{"formula": "Sc2GeSe4", "sg": "No. 166", "xc": "SCAN", "remark": "doubtful: it includes the strain energy of another functional's geometry", "E_f [eV atom⁻¹]": -0.71}
{"formula": "Al4CO4", "sg": "Cmc21", "case": "+0.75% uniaxial strain along [001]", "xc": "DFT-HSE06", "remark": "without LO-TO splitting", "highest phonon wavenumber at q = 0 (without LO–TO splitting) [cm-1]": 918}